At the Boltzmann equation in PET-MAD (on a structure that the potential relaxed and DFT didn't) level, gallium aluminum nitride (GaAl$_2$N$_3$) (P3m1) (temperature: 300) shows a mean phonon thermal conductivity κ$_{ph}$ at 300 K from the Peierls-Boltzmann equation with a learned interatomic potential of 113.5 W m⁻¹ K⁻¹, a MLIP-BTE lattice thermal conductivity κ$_L$ in the best-conducting direction at 300 K of 142.6 W m⁻¹ K⁻¹, a LTC in the most thermally resistive direction at 300 K from the phonon Boltzmann equation with MLIP force constants of 55.3 W m⁻¹ K⁻¹, a MLIP-based Boltzmann-transport lattice thermal conductivity anisotropy (highest/lowest direction) at 300 K of 2.58, an isotopically pure mean κ$_L$ at 300 K (MLIP, BTE) of 120.8 W m⁻¹ K⁻¹ and a mode-averaged relative phonon linewidth ⟨Γ/ω⟩ (MLFF + BTE, 300 K) of 0.2 %.
At the Boltzmann equation in PET-MAD, on a structure that the potential relaxed and DFT didn't level, sodium calcium arsenide (NaCaAs) (F-43m) (temperature: 300) shows a mean phonon thermal conductivity κ$_{ph}$ at 300 K from the Peierls-Boltzmann equation with a learned interatomic potential of 7.10 W m⁻¹ K⁻¹, a MLIP-BTE lattice thermal conductivity κ$_L$ in the best-conducting direction at 300 K of 7.10 W m⁻¹ K⁻¹, a LTC in the most thermally resistive direction at 300 K from the phonon Boltzmann equation with MLIP force constants of 7.10 W m⁻¹ K⁻¹, a MLIP-based Boltzmann-transport lattice thermal conductivity anisotropy (highest/lowest direction) at 300 K of 1.00, an isotopically pure mean κ$_L$ at 300 K (MLIP, BTE) of 7.15 W m⁻¹ K⁻¹ and a mode-averaged relative phonon linewidth ⟨Γ/ω⟩ (MLFF + BTE, 300 K) of 1.2 %.
At the Boltzmann equation in PET-MAD (on a structure that the potential relaxed and DFT didn't) level, LiCaBi intermetallic (Pnma) (temperature: 300) shows a mean phonon thermal conductivity κ$_{ph}$ at 300 K from the Peierls-Boltzmann equation with a learned interatomic potential of 2.80 W m⁻¹ K⁻¹, a MLIP-BTE lattice thermal conductivity κ$_L$ in the best-conducting direction at 300 K of 3.20 W m⁻¹ K⁻¹, a LTC in the most thermally resistive direction at 300 K from the phonon Boltzmann equation with MLIP force constants of 2.10 W m⁻¹ K⁻¹, a MLIP-based Boltzmann-transport lattice thermal conductivity anisotropy (highest/lowest direction) at 300 K of 1.54, an isotopically pure mean κ$_L$ at 300 K (MLIP, BTE) of 2.80 W m⁻¹ K⁻¹ and a mode-averaged relative phonon linewidth ⟨Γ/ω⟩ (MLFF + BTE, 300 K) of 1.6 %.
According to Boltzmann equation in PET-MAD, on a structure that the potential relaxed and DFT didn't, sodium silver antimonide (Na$_2$AgSb) (Cmcm) (temperature: 300) has a mean phonon thermal conductivity κ$_{ph}$ at 300 K from the Peierls-Boltzmann equation with a learned interatomic potential of 1.29 W m⁻¹ K⁻¹, a MLIP-BTE lattice thermal conductivity κ$_L$ in the best-conducting direction at 300 K of 1.75 W m⁻¹ K⁻¹, a LTC in the most thermally resistive direction at 300 K from the phonon Boltzmann equation with MLIP force constants of 0.94 W m⁻¹ K⁻¹, a MLIP-based Boltzmann-transport lattice thermal conductivity anisotropy (highest/lowest direction) at 300 K of 1.85, an isotopically pure mean κ$_L$ at 300 K (MLIP, BTE) of 1.30 W m⁻¹ K⁻¹ and a mode-averaged relative phonon linewidth ⟨Γ/ω⟩ (MLFF + BTE, 300 K) of 3.9 %.
At the Boltzmann equation in PET-MAD, on a structure that the potential relaxed and DFT didn't level, CdMgO$_6$Te$_2$ (P2$_1$/c) (temperature: 300) shows a mean phonon thermal conductivity κ$_{ph}$ at 300 K from the Peierls-Boltzmann equation with a learned interatomic potential of 3.25 W m⁻¹ K⁻¹, a MLIP-BTE lattice thermal conductivity κ$_L$ in the best-conducting direction at 300 K of 3.62 W m⁻¹ K⁻¹, a LTC in the most thermally resistive direction at 300 K from the phonon Boltzmann equation with MLIP force constants of 3.01 W m⁻¹ K⁻¹, a MLIP-based Boltzmann-transport lattice thermal conductivity anisotropy (highest/lowest direction) at 300 K of 1.20, an isotopically pure mean κ$_L$ at 300 K (MLIP, BTE) of 3.28 W m⁻¹ K⁻¹ and a mode-averaged relative phonon linewidth ⟨Γ/ω⟩ (MLFF + BTE, 300 K) of 2.8 %.
At the Boltzmann equation in PET-MAD (on a structure that the potential relaxed and DFT didn't) level, SrCaGe (Pnma) (temperature: 300) shows a mean phonon thermal conductivity κ$_{ph}$ at 300 K from the Peierls-Boltzmann equation with a learned interatomic potential of 2.10 W m⁻¹ K⁻¹, a MLIP-BTE lattice thermal conductivity κ$_L$ in the best-conducting direction at 300 K of 2.20 W m⁻¹ K⁻¹, a LTC in the most thermally resistive direction at 300 K from the phonon Boltzmann equation with MLIP force constants of 2.00 W m⁻¹ K⁻¹, a MLIP-based Boltzmann-transport lattice thermal conductivity anisotropy (highest/lowest direction) at 300 K of 1.09, an isotopically pure mean κ$_L$ at 300 K (MLIP, BTE) of 2.20 W m⁻¹ K⁻¹ and a mode-averaged relative phonon linewidth ⟨Γ/ω⟩ (MLFF + BTE, 300 K) of 1.3 %.
At the Boltzmann equation in PET-MAD, on a structure that the potential relaxed and DFT didn't level, potassium gold germanide (K$_3$AuGe$_4$) (Pmmn) (temperature: 300) shows a mean phonon thermal conductivity κ$_{ph}$ at 300 K from the Peierls-Boltzmann equation with a learned interatomic potential of 0.67 W m⁻¹ K⁻¹, a MLIP-BTE lattice thermal conductivity κ$_L$ in the best-conducting direction at 300 K of 0.98 W m⁻¹ K⁻¹, a LTC in the most thermally resistive direction at 300 K from the phonon Boltzmann equation with MLIP force constants of 0.46 W m⁻¹ K⁻¹, a MLIP-based Boltzmann-transport lattice thermal conductivity anisotropy (highest/lowest direction) at 300 K of 2.13, an isotopically pure mean κ$_L$ at 300 K (MLIP, BTE) of 0.67 W m⁻¹ K⁻¹ and a mode-averaged relative phonon linewidth ⟨Γ/ω⟩ (MLFF + BTE, 300 K) of 5.6 %.
At the Boltzmann equation in PET-MAD, on a structure that the potential relaxed and DFT didn't level, MgB2C2 (Pbcn) (temperature: 300) shows a mean phonon thermal conductivity κ$_{ph}$ at 300 K from the Peierls-Boltzmann equation with a learned interatomic potential of 30.06 W m⁻¹ K⁻¹, a MLIP-BTE lattice thermal conductivity κ$_L$ in the best-conducting direction at 300 K of 40.94 W m⁻¹ K⁻¹, a LTC in the most thermally resistive direction at 300 K from the phonon Boltzmann equation with MLIP force constants of 10.38 W m⁻¹ K⁻¹, a MLIP-based Boltzmann-transport lattice thermal conductivity anisotropy (highest/lowest direction) at 300 K of 3.95, an isotopically pure mean κ$_L$ at 300 K (MLIP, BTE) of 33.90 W m⁻¹ K⁻¹ and a mode-averaged relative phonon linewidth ⟨Γ/ω⟩ (MLFF + BTE, 300 K) of 0.9 %.
According to Boltzmann equation in PET-MAD, on a structure that the potential relaxed and DFT didn't, N$_2$PRb (I-42d) (temperature: 300) has a mean phonon thermal conductivity κ$_{ph}$ at 300 K from the Peierls-Boltzmann equation with a learned interatomic potential of 7.17 W m⁻¹ K⁻¹, a MLIP-BTE lattice thermal conductivity κ$_L$ in the best-conducting direction at 300 K of 7.24 W m⁻¹ K⁻¹, a LTC in the most thermally resistive direction at 300 K from the phonon Boltzmann equation with MLIP force constants of 7.03 W m⁻¹ K⁻¹, a MLIP-based Boltzmann-transport lattice thermal conductivity anisotropy (highest/lowest direction) at 300 K of 1.03, an isotopically pure mean κ$_L$ at 300 K (MLIP, BTE) of 7.18 W m⁻¹ K⁻¹ and a mode-averaged relative phonon linewidth ⟨Γ/ω⟩ (MLFF + BTE, 300 K) of 3.6 %.
At the Boltzmann equation in PET-MAD (on a structure that the potential relaxed and DFT didn't) level, RbCaBi intermetallic (Pnma) (temperature: 300) shows a mean phonon thermal conductivity κ$_{ph}$ at 300 K from the Peierls-Boltzmann equation with a learned interatomic potential of 1.30 W m⁻¹ K⁻¹, a MLIP-BTE lattice thermal conductivity κ$_L$ in the best-conducting direction at 300 K of 1.70 W m⁻¹ K⁻¹, a LTC in the most thermally resistive direction at 300 K from the phonon Boltzmann equation with MLIP force constants of 1.00 W m⁻¹ K⁻¹, a MLIP-based Boltzmann-transport lattice thermal conductivity anisotropy (highest/lowest direction) at 300 K of 1.71, an isotopically pure mean κ$_L$ at 300 K (MLIP, BTE) of 1.30 W m⁻¹ K⁻¹ and a mode-averaged relative phonon linewidth ⟨Γ/ω⟩ (MLFF + BTE, 300 K) of 1.4 %.
According to Boltzmann equation in PET-MAD, on a structure that the potential relaxed and DFT didn't, O$_3$SbTl (P-31c) (temperature: 300) has a mean phonon thermal conductivity κ$_{ph}$ at 300 K from the Peierls-Boltzmann equation with a learned interatomic potential of 3.20 W m⁻¹ K⁻¹, a MLIP-BTE lattice thermal conductivity κ$_L$ in the best-conducting direction at 300 K of 4.54 W m⁻¹ K⁻¹, a LTC in the most thermally resistive direction at 300 K from the phonon Boltzmann equation with MLIP force constants of 0.52 W m⁻¹ K⁻¹, a MLIP-based Boltzmann-transport lattice thermal conductivity anisotropy (highest/lowest direction) at 300 K of 8.72, an isotopically pure mean κ$_L$ at 300 K (MLIP, BTE) of 3.22 W m⁻¹ K⁻¹ and a mode-averaged relative phonon linewidth ⟨Γ/ω⟩ (MLFF + BTE, 300 K) of 1.6 %.
According to Boltzmann equation in PET-OMAD (on a structure that the potential relaxed and DFT didn't), NbRuSb half-Heusler (temperature: 300) has a mean phonon thermal conductivity κ$_{ph}$ at 300 K from the Peierls-Boltzmann equation with a learned interatomic potential of 18.10 W m⁻¹ K⁻¹, a MLIP-BTE lattice thermal conductivity κ$_L$ in the best-conducting direction at 300 K of 18.10 W m⁻¹ K⁻¹, a LTC in the most thermally resistive direction at 300 K from the phonon Boltzmann equation with MLIP force constants of 18.1 W m⁻¹ K⁻¹, a MLIP-based Boltzmann-transport lattice thermal conductivity anisotropy (highest/lowest direction) at 300 K of 1.00, an isotopically pure mean κ$_L$ at 300 K (MLIP, BTE) of 18.60 W m⁻¹ K⁻¹ and a mode-averaged relative phonon linewidth ⟨Γ/ω⟩ (MLFF + BTE, 300 K) of 0.4 %.
According to Boltzmann equation in PET-MAD, on a structure that the potential relaxed and DFT didn't, strontium hafnium arsenide (SrHfAs$_2$) (R-3m) (temperature: 300, grain: 50) has a mean phonon thermal conductivity κ$_{ph}$ at 300 K from the Peierls-Boltzmann equation with a learned interatomic potential of 4.79 W m⁻¹ K⁻¹, a MLIP-BTE lattice thermal conductivity κ$_L$ in the best-conducting direction at 300 K of 5.01 W m⁻¹ K⁻¹, a LTC in the most thermally resistive direction at 300 K from the phonon Boltzmann equation with MLIP force constants of 4.35 W m⁻¹ K⁻¹, a MLIP-based Boltzmann-transport lattice thermal conductivity anisotropy (highest/lowest direction) at 300 K of 1.15, an isotopically pure mean κ$_L$ at 300 K (MLIP, BTE) of 4.81 W m⁻¹ K⁻¹ and a mode-averaged relative phonon linewidth ⟨Γ/ω⟩ (MLFF + BTE, 300 K) of 0.9 %.
According to Boltzmann equation in PET-OMat, on a structure that the potential relaxed and DFT didn't, C$_3$IrN$_3$Sr$_3$ (P6$_3$/m) (temperature: 300) has a mean phonon thermal conductivity κ$_{ph}$ at 300 K from the Peierls-Boltzmann equation with a learned interatomic potential of 1.42 W m⁻¹ K⁻¹, an isotopically pure mean κ$_L$ at 300 K (MLIP, BTE) of 1.42 W m⁻¹ K⁻¹, a mode-averaged relative phonon linewidth ⟨Γ/ω⟩ (MLFF + BTE, 300 K) of 5.8 %, a coherence fraction κ$_C$/κ$_L$ at 300 K (MLIP, BTE) of 12 %, a four-phonon scattering fraction for heat-carrying phonons at 300 K (BTE, MLIP) of 23 % and a thermal-conductivity-weighted median phonon mean free path at 300 K from the BTE with a machine-learning interatomic potential of 19.8 nm.
At the Boltzmann equation in PET-MAD, on a structure that the potential relaxed and DFT didn't level, barium indium phosphide (Ba$_3$In$_2$P$_4$) (C2/c) (temperature: 300) shows a mean phonon thermal conductivity κ$_{ph}$ at 300 K from the Peierls-Boltzmann equation with a learned interatomic potential of 1.43 W m⁻¹ K⁻¹, a MLIP-BTE lattice thermal conductivity κ$_L$ in the best-conducting direction at 300 K of 1.52 W m⁻¹ K⁻¹, a LTC in the most thermally resistive direction at 300 K from the phonon Boltzmann equation with MLIP force constants of 1.27 W m⁻¹ K⁻¹, a MLIP-based Boltzmann-transport lattice thermal conductivity anisotropy (highest/lowest direction) at 300 K of 1.20, an isotopically pure mean κ$_L$ at 300 K (MLIP, BTE) of 1.43 W m⁻¹ K⁻¹ and a mode-averaged relative phonon linewidth ⟨Γ/ω⟩ (MLFF + BTE, 300 K) of 2.0 %.
According to Boltzmann equation in PET-MAD, on a structure that the potential relaxed and DFT didn't, lead zirconium sulfide (PbZrS$_3$) (Pnma) (temperature: 300) has a mean phonon thermal conductivity κ$_{ph}$ at 300 K from the Peierls-Boltzmann equation with a learned interatomic potential of 1.16 W m⁻¹ K⁻¹, a MLIP-BTE lattice thermal conductivity κ$_L$ in the best-conducting direction at 300 K of 1.20 W m⁻¹ K⁻¹, a LTC in the most thermally resistive direction at 300 K from the phonon Boltzmann equation with MLIP force constants of 1.12 W m⁻¹ K⁻¹, a MLIP-based Boltzmann-transport lattice thermal conductivity anisotropy (highest/lowest direction) at 300 K of 1.07, an isotopically pure mean κ$_L$ at 300 K (MLIP, BTE) of 1.17 W m⁻¹ K⁻¹ and a mode-averaged relative phonon linewidth ⟨Γ/ω⟩ (MLFF + BTE, 300 K) of 6.0 %.
At the Boltzmann equation in PET-MAD, on a structure that the potential relaxed and DFT didn't level, barium rhenium nitride (BaReN$_3$) (R3m) (temperature: 300, grain: 50) shows a mean phonon thermal conductivity κ$_{ph}$ at 300 K from the Peierls-Boltzmann equation with a learned interatomic potential of 18.49 W m⁻¹ K⁻¹, a MLIP-BTE lattice thermal conductivity κ$_L$ in the best-conducting direction at 300 K of 19.24 W m⁻¹ K⁻¹, a LTC in the most thermally resistive direction at 300 K from the phonon Boltzmann equation with MLIP force constants of 16.98 W m⁻¹ K⁻¹, a MLIP-based Boltzmann-transport lattice thermal conductivity anisotropy (highest/lowest direction) at 300 K of 1.13, an isotopically pure mean κ$_L$ at 300 K (MLIP, BTE) of 18.62 W m⁻¹ K⁻¹ and a mode-averaged relative phonon linewidth ⟨Γ/ω⟩ (MLFF + BTE, 300 K) of 0.8 %.
At the Boltzmann equation in PET-MAD, on a structure that the potential relaxed and DFT didn't level, GeHg$_2$S$_4$ (I-4) (temperature: 300) shows a mean phonon thermal conductivity κ$_{ph}$ at 300 K from the Peierls-Boltzmann equation with a learned interatomic potential of 0.88 W m⁻¹ K⁻¹, a MLIP-BTE lattice thermal conductivity κ$_L$ in the best-conducting direction at 300 K of 0.99 W m⁻¹ K⁻¹, a LTC in the most thermally resistive direction at 300 K from the phonon Boltzmann equation with MLIP force constants of 0.66 W m⁻¹ K⁻¹, a MLIP-based Boltzmann-transport lattice thermal conductivity anisotropy (highest/lowest direction) at 300 K of 1.49, an isotopically pure mean κ$_L$ at 300 K (MLIP, BTE) of 0.89 W m⁻¹ K⁻¹ and a mode-averaged relative phonon linewidth ⟨Γ/ω⟩ (MLFF + BTE, 300 K) of 4.3 %.
According to Boltzmann equation in PET-MAD, on a structure that the potential relaxed and DFT didn't, CuInP$_4$Si$_2$ (I-4) (temperature: 300) has a mean phonon thermal conductivity κ$_{ph}$ at 300 K from the Peierls-Boltzmann equation with a learned interatomic potential of 15.34 W m⁻¹ K⁻¹, a MLIP-BTE lattice thermal conductivity κ$_L$ in the best-conducting direction at 300 K of 15.75 W m⁻¹ K⁻¹, a LTC in the most thermally resistive direction at 300 K from the phonon Boltzmann equation with MLIP force constants of 14.54 W m⁻¹ K⁻¹, a MLIP-based Boltzmann-transport lattice thermal conductivity anisotropy (highest/lowest direction) at 300 K of 1.08, an isotopically pure mean κ$_L$ at 300 K (MLIP, BTE) of 15.43 W m⁻¹ K⁻¹ and a mode-averaged relative phonon linewidth ⟨Γ/ω⟩ (MLFF + BTE, 300 K) of 0.9 %.
At the Boltzmann equation in PET-MAD (on a structure that the potential relaxed and DFT didn't) level, Bi2Sb2Si2Se3 (P-3m1) (temperature: 300) shows a mean phonon thermal conductivity κ$_{ph}$ at 300 K from the Peierls-Boltzmann equation with a learned interatomic potential of 6.30 W m⁻¹ K⁻¹, a MLIP-BTE lattice thermal conductivity κ$_L$ in the best-conducting direction at 300 K of 9.30 W m⁻¹ K⁻¹, a LTC in the most thermally resistive direction at 300 K from the phonon Boltzmann equation with MLIP force constants of 0.30 W m⁻¹ K⁻¹, a MLIP-based Boltzmann-transport lattice thermal conductivity anisotropy (highest/lowest direction) at 300 K of 28.86, an isotopically pure mean κ$_L$ at 300 K (MLIP, BTE) of 6.80 W m⁻¹ K⁻¹ and a mode-averaged relative phonon linewidth ⟨Γ/ω⟩ (MLFF + BTE, 300 K) of 2.5 %.
According to Boltzmann equation in PET-MAD, on a structure that the potential relaxed and DFT didn't, calcium diiodide (CaI$_2$) (P-3m1) (temperature: 300) has a mean phonon thermal conductivity κ$_{ph}$ at 300 K from the Peierls-Boltzmann equation with a learned interatomic potential of 0.78 W m⁻¹ K⁻¹, a MLIP-BTE lattice thermal conductivity κ$_L$ in the best-conducting direction at 300 K of 0.88 W m⁻¹ K⁻¹, a LTC in the most thermally resistive direction at 300 K from the phonon Boltzmann equation with MLIP force constants of 0.59 W m⁻¹ K⁻¹, a MLIP-based Boltzmann-transport lattice thermal conductivity anisotropy (highest/lowest direction) at 300 K of 1.48, an isotopically pure mean κ$_L$ at 300 K (MLIP, BTE) of 0.79 W m⁻¹ K⁻¹ and a mode-averaged relative phonon linewidth ⟨Γ/ω⟩ (MLFF + BTE, 300 K) of 2.7 %.
According to Boltzmann equation in PET-MAD, on a structure that the potential relaxed and DFT didn't, cesium bismuth sulfide (Cs$_3$BiS$_4$) (R3c) (temperature: 300) has a mean phonon thermal conductivity κ$_{ph}$ at 300 K from the Peierls-Boltzmann equation with a learned interatomic potential of 0.30 W m⁻¹ K⁻¹, a MLIP-BTE lattice thermal conductivity κ$_L$ in the best-conducting direction at 300 K of 0.31 W m⁻¹ K⁻¹, a LTC in the most thermally resistive direction at 300 K from the phonon Boltzmann equation with MLIP force constants of 0.27 W m⁻¹ K⁻¹, a MLIP-based Boltzmann-transport lattice thermal conductivity anisotropy (highest/lowest direction) at 300 K of 1.12, an isotopically pure mean κ$_L$ at 300 K (MLIP, BTE) of 0.30 W m⁻¹ K⁻¹ and a mode-averaged relative phonon linewidth ⟨Γ/ω⟩ (MLFF + BTE, 300 K) of 6.9 %.
At the Boltzmann equation in PET-MAD, on a structure that the potential relaxed and DFT didn't level, zinc rhodium iridium oxide (ZnRhIrO$_4$) (Imma) (temperature: 300) shows a mean phonon thermal conductivity κ$_{ph}$ at 300 K from the Peierls-Boltzmann equation with a learned interatomic potential of 34.99 W m⁻¹ K⁻¹, a MLIP-BTE lattice thermal conductivity κ$_L$ in the best-conducting direction at 300 K of 36.62 W m⁻¹ K⁻¹, a LTC in the most thermally resistive direction at 300 K from the phonon Boltzmann equation with MLIP force constants of 32.77 W m⁻¹ K⁻¹, a MLIP-based Boltzmann-transport lattice thermal conductivity anisotropy (highest/lowest direction) at 300 K of 1.12, an isotopically pure mean κ$_L$ at 300 K (MLIP, BTE) of 36.41 W m⁻¹ K⁻¹ and a mode-averaged relative phonon linewidth ⟨Γ/ω⟩ (MLFF + BTE, 300 K) of 0.4 %.
At the Boltzmann equation in PET-MAD, on a structure that the potential relaxed and DFT didn't level, bismuth gold oxide (BiAuO$_3$) (Pnma) (temperature: 300) shows a mean phonon thermal conductivity κ$_{ph}$ at 300 K from the Peierls-Boltzmann equation with a learned interatomic potential of 3.72 W m⁻¹ K⁻¹, a MLIP-BTE lattice thermal conductivity κ$_L$ in the best-conducting direction at 300 K of 5.56 W m⁻¹ K⁻¹, a LTC in the most thermally resistive direction at 300 K from the phonon Boltzmann equation with MLIP force constants of 2.41 W m⁻¹ K⁻¹, a MLIP-based Boltzmann-transport lattice thermal conductivity anisotropy (highest/lowest direction) at 300 K of 2.31, an isotopically pure mean κ$_L$ at 300 K (MLIP, BTE) of 3.72 W m⁻¹ K⁻¹ and a mode-averaged relative phonon linewidth ⟨Γ/ω⟩ (MLFF + BTE, 300 K) of 2.1 %.
At the Boltzmann equation in PET-MAD, on a structure that the potential relaxed and DFT didn't level, RbYAs4O12 (P-31m) (temperature: 300) shows a mean phonon thermal conductivity κ$_{ph}$ at 300 K from the Peierls-Boltzmann equation with a learned interatomic potential of 7.01 W m⁻¹ K⁻¹, a MLIP-BTE lattice thermal conductivity κ$_L$ in the best-conducting direction at 300 K of 9.84 W m⁻¹ K⁻¹, a LTC in the most thermally resistive direction at 300 K from the phonon Boltzmann equation with MLIP force constants of 1.36 W m⁻¹ K⁻¹, a MLIP-based Boltzmann-transport lattice thermal conductivity anisotropy (highest/lowest direction) at 300 K of 7.25, an isotopically pure mean κ$_L$ at 300 K (MLIP, BTE) of 7.06 W m⁻¹ K⁻¹ and a mode-averaged relative phonon linewidth ⟨Γ/ω⟩ (MLFF + BTE, 300 K) of 1.2 %.
According to Boltzmann equation in PET-MAD, on a structure that the potential relaxed and DFT didn't, LuTaN2 (R3m) (temperature: 300) has a mean phonon thermal conductivity κ$_{ph}$ at 300 K from the Peierls-Boltzmann equation with a learned interatomic potential of 72.73 W m⁻¹ K⁻¹, a MLIP-BTE lattice thermal conductivity κ$_L$ in the best-conducting direction at 300 K of 86.78 W m⁻¹ K⁻¹, a LTC in the most thermally resistive direction at 300 K from the phonon Boltzmann equation with MLIP force constants of 44.64 W m⁻¹ K⁻¹, a MLIP-based Boltzmann-transport lattice thermal conductivity anisotropy (highest/lowest direction) at 300 K of 1.94, an isotopically pure mean κ$_L$ at 300 K (MLIP, BTE) of 72.82 W m⁻¹ K⁻¹ and a mode-averaged relative phonon linewidth ⟨Γ/ω⟩ (MLFF + BTE, 300 K) of 0.3 %.
According to Boltzmann equation in PET-MAD, on a structure that the potential relaxed and DFT didn't, orthorhombic lanthanum lutetium oxide (temperature: 300) has a mean phonon thermal conductivity κ$_{ph}$ at 300 K from the Peierls-Boltzmann equation with a learned interatomic potential of 2.98 W m⁻¹ K⁻¹, a MLIP-BTE lattice thermal conductivity κ$_L$ in the best-conducting direction at 300 K of 3.40 W m⁻¹ K⁻¹, a LTC in the most thermally resistive direction at 300 K from the phonon Boltzmann equation with MLIP force constants of 2.57 W m⁻¹ K⁻¹, a MLIP-based Boltzmann-transport lattice thermal conductivity anisotropy (highest/lowest direction) at 300 K of 1.32, an isotopically pure mean κ$_L$ at 300 K (MLIP, BTE) of 2.99 W m⁻¹ K⁻¹ and a mode-averaged relative phonon linewidth ⟨Γ/ω⟩ (MLFF + BTE, 300 K) of 4.0 %.
According to Boltzmann equation in PET-MAD, on a structure that the potential relaxed and DFT didn't, sodium lanthanum disulfide (NaLaS$_2$) (I4$_1$/amd) (temperature: 300) has a mean phonon thermal conductivity κ$_{ph}$ at 300 K from the Peierls-Boltzmann equation with a learned interatomic potential of 4.00 W m⁻¹ K⁻¹, a MLIP-BTE lattice thermal conductivity κ$_L$ in the best-conducting direction at 300 K of 4.70 W m⁻¹ K⁻¹, a LTC in the most thermally resistive direction at 300 K from the phonon Boltzmann equation with MLIP force constants of 2.62 W m⁻¹ K⁻¹, a MLIP-based Boltzmann-transport lattice thermal conductivity anisotropy (highest/lowest direction) at 300 K of 1.79, an isotopically pure mean κ$_L$ at 300 K (MLIP, BTE) of 4.01 W m⁻¹ K⁻¹ and a mode-averaged relative phonon linewidth ⟨Γ/ω⟩ (MLFF + BTE, 300 K) of 4.1 %.
At the Boltzmann equation in PET-MAD, on a structure that the potential relaxed and DFT didn't level, 2H-AgCoO2 (P63/mmc) (temperature: 300) shows a mean phonon thermal conductivity κ$_{ph}$ at 300 K from the Peierls-Boltzmann equation with a learned interatomic potential of 75.87 W m⁻¹ K⁻¹, a MLIP-BTE lattice thermal conductivity κ$_L$ in the best-conducting direction at 300 K of 97.31 W m⁻¹ K⁻¹, a LTC in the most thermally resistive direction at 300 K from the phonon Boltzmann equation with MLIP force constants of 33 W m⁻¹ K⁻¹, a MLIP-based Boltzmann-transport lattice thermal conductivity anisotropy (highest/lowest direction) at 300 K of 2.95, an isotopically pure mean κ$_L$ at 300 K (MLIP, BTE) of 77.08 W m⁻¹ K⁻¹ and a mode-averaged relative phonon linewidth ⟨Γ/ω⟩ (MLFF + BTE, 300 K) of 0.4 %.
At the Boltzmann equation in PET-MAD, on a structure that the potential relaxed and DFT didn't level, lanthanum oxytelluride (La$_2$O$_2$Te) (I4/mmm) (temperature: 300) shows a mean phonon thermal conductivity κ$_{ph}$ at 300 K from the Peierls-Boltzmann equation with a learned interatomic potential of 9.13 W m⁻¹ K⁻¹, a MLIP-BTE lattice thermal conductivity κ$_L$ in the best-conducting direction at 300 K of 11.28 W m⁻¹ K⁻¹, a LTC in the most thermally resistive direction at 300 K from the phonon Boltzmann equation with MLIP force constants of 4.83 W m⁻¹ K⁻¹, a MLIP-based Boltzmann-transport lattice thermal conductivity anisotropy (highest/lowest direction) at 300 K of 2.33, an isotopically pure mean κ$_L$ at 300 K (MLIP, BTE) of 9.32 W m⁻¹ K⁻¹ and a mode-averaged relative phonon linewidth ⟨Γ/ω⟩ (MLFF + BTE, 300 K) of 1.4 %.
According to Boltzmann equation in PET-OMat, on a structure that the potential relaxed and DFT didn't, Ba2SmBiO6 (P21/c) (temperature: 300) has a mean phonon thermal conductivity κ$_{ph}$ at 300 K from the Peierls-Boltzmann equation with a learned interatomic potential of 1.66 W m⁻¹ K⁻¹, a MLIP-BTE lattice thermal conductivity κ$_L$ in the best-conducting direction at 300 K of 1.84 W m⁻¹ K⁻¹, a LTC in the most thermally resistive direction at 300 K from the phonon Boltzmann equation with MLIP force constants of 1.36 W m⁻¹ K⁻¹, a MLIP-based Boltzmann-transport lattice thermal conductivity anisotropy (highest/lowest direction) at 300 K of 1.36, an isotopically pure mean κ$_L$ at 300 K (MLIP, BTE) of 1.66 W m⁻¹ K⁻¹ and a mode-averaged relative phonon linewidth ⟨Γ/ω⟩ (MLFF + BTE, 300 K) of 4.0 %.
According to Boltzmann equation in PET-MAD, on a structure that the potential relaxed and DFT didn't, InO$_3$Sb (Pnma) (temperature: 300) has a mean phonon thermal conductivity κ$_{ph}$ at 300 K from the Peierls-Boltzmann equation with a learned interatomic potential of 6.56 W m⁻¹ K⁻¹, a MLIP-BTE lattice thermal conductivity κ$_L$ in the best-conducting direction at 300 K of 8.63 W m⁻¹ K⁻¹, a LTC in the most thermally resistive direction at 300 K from the phonon Boltzmann equation with MLIP force constants of 5.43 W m⁻¹ K⁻¹, a MLIP-based Boltzmann-transport lattice thermal conductivity anisotropy (highest/lowest direction) at 300 K of 1.59, an isotopically pure mean κ$_L$ at 300 K (MLIP, BTE) of 6.58 W m⁻¹ K⁻¹ and a mode-averaged relative phonon linewidth ⟨Γ/ω⟩ (MLFF + BTE, 300 K) of 2.0 %.